Calculated properties

* Ba₃WN₄ in Pbca: DFT-r2SCAN ρ 6.24 g/cc, energy relative to competing phases -193 meV atom⁻¹, cohesive energy 5.29 eV atom⁻¹
* La₃Ga₅ZrO₁₄ in P321: DFT-r2SCAN ρ 5.82 g/cc, energy relative to competing phases 4 meV atom⁻¹, cohesive energy 5.98 eV atom⁻¹
* SrPdCu in Imma: DFT-r2SCAN ρ 7.35 g/cc, energy relative to competing phases 45 meV atom⁻¹, cohesive energy 3.62 eV atom⁻¹, DOS at E_F 0.25 per eV per atom
* Ba₂Bi₃ in Immm: DFT-r2SCAN ρ 7.61 g/cc, energy relative to competing phases -10 meV atom⁻¹, cohesive energy 3.11 eV atom⁻¹, DOS at E_F 0.46 per eV per atom
* Ag₂SiTe₂Se in Cmc2₁: r2SCAN+rVV10 ρ 5.74 g/cc, energy relative to competing phases 69 meV atom⁻¹, cohesive energy 3.26 eV atom⁻¹
* GeSbTe3 in P-31m, no spin: r2SCAN+D4 ρ 5.77 g/cc
* Y₅Si₃H in P6₃/mcm: DFT-r2SCAN ρ 4.52 g/cc, energy relative to competing phases 6 meV atom⁻¹, cohesive energy 4.90 eV atom⁻¹, DOS at E_F 0.47 per eV per atom
* HgIn2Se4 in I-4: r2SCAN+rVV10 ρ 6.20 g/cc, energy relative to competing phases -22 meV atom⁻¹, cohesive energy 2.98 eV atom⁻¹; vs experimental value: density 6.3 g/cm³ (defect chalcopyrite)
* Y₃Ni₃Sb₄ in I4̄3d: DFT-PBEsol ρ 7.54 g/cc, energy relative to competing phases 13 meV atom⁻¹, DOS at E_F 0.53 per eV per atom
* Er₂CuGe₄O₁₂ in P1̄: DFT-r2SCAN ρ 5.93 g/cc, energy relative to competing phases 29 meV atom⁻¹
* wurtzite-stannite Cu2ZnGeS4 in Pmn21: DFT-r2SCAN ρ 4.40 g/cc, energy relative to competing phases 6 meV atom⁻¹, cohesive energy 3.67 eV atom⁻¹; vs experimental value: density 4.35 g/cm³ (orthorhombic wurtz-stannite, calculated from X-ray cell)
* Ba₃Mn₂RuO₉ in R3m: r2SCAN+U ρ 6.34 g/cc, energy relative to competing phases 12 meV atom⁻¹